DFT results

cubic TeTh [Fm3̄m] by r²SCAN, from the optical spectrum → conduction-electron plasma energy 5.26 eV